| formula | system | method | remark | result |
|---|---|---|---|---|
| α-cristobalite SiO2(101) with 4.9 single silanols per nm² | C atom (in a molecule with no bond to the surface; bonded to 2 H, O and C; one of 3 alike) of intact adsorbed B(OEt)3, coverage 0.61 per nm² | PBEsol ΔSCF on r2SCAN+rVV10 geometries | its lab check passed, but had no case like this | core-level C 1s binding energy (from the vacuum level of the adsorbate-free surface, calibrated to one measured line) 292.40 eV |
| hydroxylated monoclinic ZrO2(-111), with 4.5 bridging OH per nm² | C atom (bonded to H, 2 C and Ru; one of 5 alike) of intact adsorbed RuCpEt(CO)2, coverage 0.75 per nm² | HSE06 ΔSCF on r2SCAN+rVV10 geometries | its lab check passed, but had no case like this | core-level C 1s binding energy (from the vacuum level of the adsorbate-free surface, calibrated to one measured line) 290.41 eV |
| pristine Cu(100) | C atom (in C6H5CoO; bonded to O and Co, and to 2 Cu of the surface) of the adsorbed product of the step CoCp(CO)2 → Co(C5H5)(CO)* + CO*, θ = 0.99 nm⁻² | PBEsol ΔSCF on r2SCAN+rVV10 geometries | its lab check passed, but had no case like this; the product may have lower forms | core-level C 1s binding energy (from the Fermi level, calibrated to one measured line) 285.75 eV |
| hydroxylated wurtzite ZnO(0001) surface with 5.6 OH per nm² in bridge sites | C atom (bonded to H and 2 C; one of 3 alike) of intact adsorbed pyridine, θ = 0.92 nm⁻² | HSE06 ΔSCF on r2SCAN+rVV10 geometries | the slab has an unscreened polarization field; the slab's own field lowers the top's lines by roughly 0.2 eV against the substrate's; a bond of the surface opens; less sure, as electrons probably drifted into a level that the hole pulls down | core-level C 1s binding energy (from the vacuum level of the adsorbate-free surface, calibrated to one measured line) 289.67 eV |
| pristine (010) facet of β-phase Ga₂O₃ | C atom (bonded to 2 C and O) of intact adsorbed hexafluoroacetylacetone (enol), θ = 0.73 nm⁻² | r2SCAN ΔSCF on r2SCAN+rVV10 geometries | its lab check passed, but had no case like this; the surface is metastable, as it has a lower form; at best metastable, as a reacted form is lower; a bond of the surface opens | core-level C 1s binding energy (from the vacuum level of the adsorbate-free surface, calibrated to one measured line) 292.97 eV |
| pristine Mo(110) | C atom (bonded to O and 2 C, and to Mo of the surface; C-O 1.40 Å, C-C 1.46 to 1.51 Å, C-surface Mo 2.22 Å; one of 2 alike) of intact adsorbed Ru(acac)3, θ = 0.65 nm⁻² | PBEsol ΔSCF on r2SCAN+rVV10 geometries | its lab check passed, but had no case like this; partly dissociated, with a bond stretched by over 18%; at best metastable, as a reacted form is lower | core-level C 1s binding energy (from the Fermi level, calibrated to one measured line) 285.38 eV |
| pristine NiSi(010) in the Pnma setting with b as the smallest lattice parameter | C atom (bonded to 3 H and C; one of 3 alike) of intact adsorbed tBuNH2, θ = 0.89 nm⁻² | r2SCAN ΔSCF on r2SCAN+rVV10 geometries | its lab check passed, but had no case like this; the thin slab distorts; the surface is metastable, as it has a lower form | core-level C 1s binding energy (from the Fermi level, calibrated to one measured line) 285.12 eV |
| (2×2)-O/Ru(0001) (0.25 ML, hcp hollow) | C atom (in C6H8Ru; bonded to 2 H and 2 C; one of 2 alike) of reacted (benzene)(1,3-cyclohexadiene)ruthenium (split into C6H8Ru (on O and Ru) and C6H6 (with no bond to the surface)), θ = 0.99 nm⁻² | r2SCAN ΔSCF on r2SCAN+rVV10 geometries | its lab check passed, but had no case like this; other products may be lower | core-level C 1s binding energy (from the Fermi level, calibrated to one measured line) 284.87 eV |
| (0001) face of hexagonal-phase La₂O₃ after hydroxylation, with OH at an areal density of 10.0 nm⁻² | C atom (bonded to H and 2 C, and to La of the surface) of intact adsorbed acetylacetone (enol), θ = 0.83 nm⁻² | PBEsol ΔSCF on r2SCAN+rVV10 geometries | its lab check passed, but had no case like this; one of several forms of this termination; the surface is metastable, as it has a lower form; at best metastable, as a reacted form is lower; a bond of the surface opens; a little less sure, as it converged slowly | core-level C 1s binding energy (from the vacuum level of the adsorbate-free surface, calibrated to one measured line) 287.47 eV |
| pristine p(2×2)-reconstructed Ge(100) with buckled dimers | C atom (in C4H10AlO; bonded to 3 H and C; one of 2 alike) of the adsorbed product of the step AlMe2(OiPr) → AlMe(OiPr)* + Me*, θ = 0.78 nm⁻² | HSE06 ΔSCF on r2SCAN+rVV10 geometries | its lab check passed, but had no case like this; the product may have lower forms | core-level C 1s binding energy (from the vacuum level of the adsorbate-free surface, calibrated to one measured line) 289.92 eV |
| fluorinated monoclinic HfO₂(-111) with a surface F density of 18.3 × 10¹⁴ cm⁻² | C atom (bonded to O and W; one of 6 alike) of intact adsorbed W(CO)6, θ = 0.76 nm⁻² | r2SCAN ΔSCF on r2SCAN+rVV10 geometries | its lab check passed, but had no case like this; the surface is metastable, as it has a lower form; a bond of the surface opens | core-level C 1s binding energy (from the vacuum level of the adsorbate-free surface, calibrated to one measured line) 293.28 eV |
| TaN(100) (cubic, clean, distorted) | C atom (bonded to 3 H and Si; one of 3 alike) of intact adsorbed SiHMe3, θ = 0.65 nm⁻² | RPBE ΔSCF on r2SCAN+rVV10 geometries | its lab check passed, but had no case like this; the thin slab distorts; the surface is metastable, as it has a lower form; the slab is probably too thin, so it may be 0.4 eV off; at best metastable, as a reacted form is lower; the hole is probably overscreened in this small cell | core-level C 1s binding energy (from the Fermi level, calibrated to one measured line) 285.47 eV |
| pristine Co(0001) | C atom (bonded to 2 H, C and I) of intact adsorbed EtI, θ = 1.19 nm⁻² | r2SCAN ΔSCF on r2SCAN+rVV10 geometries | its lab check passed, but had no case like this; at best metastable, as a reacted form is lower | core-level C 1s binding energy (from the Fermi level, calibrated to one measured line) 284.08 eV |
| pristine (10-10) facet of β-phase Si₃N₄ | C atom (bonded to 2 H, C and S) of intact adsorbed EtSH, θ = 0.76 nm⁻² | HSE06 ΔSCF on r2SCAN+rVV10 geometries | its lab check passed, but had no case like this; less sure, as electrons probably drifted into a level that the hole pulls down | core-level C 1s binding energy (from the vacuum level of the adsorbate-free surface, calibrated to one measured line) 292.26 eV |
| pristine Ta(110) | C atom (bonded to O and 2 C, and to Ta of the surface; one of 2 alike) of intact adsorbed hexafluoroacetylacetone (enol), θ = 0.81 nm⁻² | r2SCAN ΔSCF on r2SCAN+rVV10 geometries | its lab check passed, but had no case like this | core-level C 1s binding energy (from the Fermi level, calibrated to one measured line) 285.88 eV |
| dimerized Si(100) (2×1) fully covered by OH/H pairs, one per dimer, with the OH groups in line along one side of the row | C atom (in C3HCoNO4; bonded to O and Co; one of 3 alike) of reacted Co(CO)3(NO) (turned into C3HCoNO4 (with H from the slab, on Si)), θ = 0.85 nm⁻² | PBEsol ΔSCF on r2SCAN+rVV10 geometries | its lab check passed, but had no case like this; the surface is metastable, as it has a lower form; other products may be lower; less sure, as electrons probably drifted into a level that the hole pulls down | core-level C 1s binding energy (from the vacuum level of the adsorbate-free surface, calibrated to one measured line) 291.32 eV |